DFT results

a free-standing (10-10) film of 6 cation layers cut from wurtzite (P63mc) AlN, 3×2 cell, bare, doped with 1 Lu for Al per 92 Å² cell, dopants in the middle layers by LDA on r²SCAN+rVV10 geometries (remark: not checked against measurements) -> solution energy (taking up rock-salt LuN and giving off wurtzite AlN) 1.598 eV per Lu, absolute difference in vacuum-level step between the doped and undoped films 0.06 eV
freestanding (101)-oriented tetragonal ZrO2 (P42/nmc) thin film with a thickness of 6 cation layers, 3.6 × 3.6 × 5.2 Å cell setting, adsorbate-free, 2 Zr-site Lu dopant(s) and 1 vacant O site(s) per 45 Å² cell, dopants at mid-thickness by PBEsol on r²SCAN+rVV10 geometries (remark: not checked against measurements; the doped film is only metastable) -> Lu incorporation energy from bixbyite Lu2O3 with monoclinic ZrO2 formed -0.050 eV per Lu, absolute difference in vacuum-level step between the doped and undoped films 0.01 eV
a free-standing (-111) film of 6 cation layers cut from monoclinic (P21/c) Hf0.5Zr0.5O2, Hf and Zr in alternate planes, bare, doped with 2 Lu for Hf and 1 O vacancy per 44 Å² cell, dopants in the middle layers by r²SCAN+rVV10 (remark: not checked against measurements) -> Lu incorporation energy from bixbyite Lu2O3 with monoclinic HfO2 formed 0.752 eV per Lu, absolute difference in vacuum-level step between the doped and undoped films 0.02 eV